We ran DD-PBE0 on HSE06 geometries on F incorporated on the O sublattice paired with Nb incorporated on the Hf sublattice in monoclinic hafnia (charge -1, spin 1/2, on the O site with 3 Hf at a mean 2.08 Å, about C1 symmetry, nucleus: Nb with 6 O at 2.10 to 2.28 Å and 1 F at 2.24 Å, part of the defect and with the most spin) (remark: this charge is never the stable one) and found that its spin-up minus spin-down electron count in the atom's Voronoi cell is 0.952 electrons. We ran DD-PBE0 on HSE06 geometries on Zn on Si's site in 3C-SiC (F-43m) (3C polytype, charge -1, spin 1/2, about C3v symmetry, nucleus: Si with 4 C at 1.84 to 1.90 Å, 4.93 Å from the atom with the most spin, mean of 3 alike) and found that its spin-up minus spin-down electron count in the atom's Voronoi cell is 0.008 electrons. When Au on a lattice site paired with Bi on a lattice site in c-silicon (charge +1, spin 3/2, about C3v symmetry, nucleus: Si with 3 Si at 2.34 Å and 1 Au at 2.41 Å, 2.41 Å from the atom with the most spin, mean of 3 alike) is calculated with PBEsol on HSE06 geometries (remark: the ground state is unsure; not a gapped ground state in this method), the spin-up minus spin-down electron count in the atom's Voronoi cell is 0.228 electrons. When Ca incorporated on the Y sublattice in cubic yttria (charge 0, spin 1/2, on the Y site with 6 O at a mean 2.28 Å, about C1 symmetry, nucleus: Y with 6 O at 2.17 to 2.53 Å, 2.53 Å from the atom with the most spin) is calculated with HSE (remark: a lower, rearranged state exists), the spin-up minus spin-down electron count in the atom's Voronoi cell is -0.002 electrons, the spin-up minus spin-down s occupation in the atom's PAW sphere is -0.002 electrons, the spin-up minus spin-down p occupation in the atom's PAW sphere is 0.003 electrons, the d contribution to the site's PAW-sphere spin magnetisation is -0.005 electrons and the N_f↑ − N_f↓ in the atom's PAW sphere is 0.004 electrons. We ran DD-PBE0 on HSE06 geometries on Bi on a lattice site paired with P on a lattice site in diamond-cubic germanium (No. 227) (at the measured lattice, charge +1, spin 1/2, about Cs symmetry, nucleus: Ge with 4 Ge at 2.44 to 2.45 Å, 5.95 Å from the atom with the most spin, mean of 2 alike) (remark: this charge is never the stable one) and found that its spin-up minus spin-down electron count in the atom's Voronoi cell is 0.011 electrons. When La incorporated on the Zr sublattice paired with Ti incorporated on the Hf sublattice in HZO (No. 7) (polar orthorhombic phase, Hf and Zr in alternate (001) planes, charge -2, spin 1/2, about C1 symmetry, nucleus: Ti with 7 O at 1.92 to 2.48 Å, part of the defect and with the most spin) is calculated with DD-PBE0 on HSE06 geometries, the spin-up minus spin-down electron count in the atom's Voronoi cell is 0.893 electrons. When Ir incorporated on the Ga sublattice in ZB gallium arsenide (charge +1, spin 1/2, about C3v symmetry, nucleus: Ga with 4 As at 2.44 to 2.48 Å, 4.08 Å from the atom with the most spin, mean of 3 alike) is calculated with HSE (remark: sensitive to the k-mesh), the spin-up minus spin-down electron count in the atom's Voronoi cell is 0.032 electrons, the spin-up minus spin-down s occupation in the atom's PAW sphere is 0.009 electrons, the spin-up minus spin-down p occupation in the atom's PAW sphere is 0.020 electrons and the d contribution to the site's PAW-sphere spin magnetisation is 0.003 electrons. We ran DD-PBE0 on HSE06 geometries on Al incorporated on the Si sublattice paired with Al incorporated on the Si sublattice in hafnon (hafnium silicate) (charge -1, spin 1/2, about Cs symmetry, nucleus: Hf with 8 O at 2.07 to 2.32 Å, 2.19 Å from the atom with the most spin) (remark: this charge is never the stable one) and found that its spin-up minus spin-down electron count in the atom's Voronoi cell is -0.011 electrons.